DFT results

SbB₇N₈ [Imm2, No. 44], on the lattice of AlB7N8 | GFN1-xTB (tight binding) | mean density of states in a window of roughly ±0.4 eV centred on EF: 0.138 states/eV per atom
In₇AlP₃Sb₅ [P3m1, No. 156], on the lattice of In7AlAs3Sb5 | DFT (PBEsol) | average nearest-neighbor distance: 2.674 Å | P-site bond length averaged over the 4 nearest neighbours: 2.627 Å
alumotantite (aluminium tantalate), +2% uniaxial strain along [010], other dimensions held | HSE06@PBE | calculated minimum direct band gap: 5.202 eV
Ga₂TeSe [R3m, No. 160] | PBE+D3(BJ) | bulk elastic modulus: 29 GPa